Simulation summary

| Formula | Case | Method | Remark | Short lattice constant of the pseudocubic cell [Å] | Intermediate pseudocubic lattice parameter [Å] | Maximum pseudocubic lattice parameter [Å] |
|---|---|---|---|---|---|---|
| antipolar orthorhombic (Pbca) HfO2 with Si on 6.25% of the cation sites | stress-free, one quasi-random Hf30Si2O64 cell | r²SCAN | not checked against measurements | 4.989 | 5.059 | 5.189 |
| Mg-doped m-Hf₀.₅Zr₀.₅O₂ (P21/c), 3.12 cat% Mg, with 1.56% compensating O vacancies | in-plane lattice fixed to the polar phase's (001) plane at -1% biaxial strain, most stable orientation of this phase, one Zr₁₆Hf₁₅MgO₆₃ special quasirandom structure | r²SCAN | not checked against measurements | 4.999 | 5.205 | 5.337 |
| antipolar orthorhombic (Pbca) Hf₀.₅Zr₀.₅O₂ doped with 6.25 cat.% La, charge-compensated by oxygen vacancies on 1.56% of the O sites | in-plane lattice fixed to the polar phase's (111) plane at 0% biaxial strain, most stable orientation of this phase, one Hf₁₅Zr₁₅La₂O₆₃ special quasirandom structure | DFT-LDA | not checked against measurements | 4.999 | 5.054 | 5.220 |
| monoclinic P21/c phase of Hf₀.₅Zr₀.₅O₂ with 3.12 cat.% Si and an uncompensated O-vacancy site fraction of 1.56% | unstressed, disorder represented by a single Zr₁₆Hf₁₅SiO₆₃ quasirandom cell | DFT-LDA | not checked against measurements | 5.040 | 5.142 | 5.221 |
| non-polar orthorhombic (Pbcn) Hf0.5Zr0.5O2 with In on 3.12% of the cation sites and Ta on 3.12% of the cation sites | stress-free, one quasi-random Hf15Zr15InTaO64 cell | r2SCAN+rVV10 | not checked against measurements | 4.945 | 5.203 | 5.693 |
| antipolar orthorhombic (Pbca) ZrO2 with Sn on 3.12% of the cation sites and uncompensated vacancies on 1.56% of the O sites | stress-free, one quasi-random Zr31SnO63 cell | r2SCAN+rVV10 | not checked against measurements | 5.021 | 5.096 | 5.268 |
| monoclinic (P21/c) ZrO2 with Sc on 6.25% of the cation sites and compensating vacancies on 1.56% of the O sites | clamped to the polar phase's (111) plane at +2% biaxial strain, in its own lowest orientation, one quasi-random Zr30Sc2O63 cell | r²SCAN | not checked against measurements | 4.992 | 5.153 | 5.348 |
| P21/c monoclinic phase of ZrO₂ with Ge dopants on 3.12% of cation sites and Ti co-dopants on 3.12% | unstressed, disorder represented by a single Zr₃₀GeTiO₆₄ quasirandom cell | HSE | not checked against measurements | 5.133 | 5.157 | 5.338 |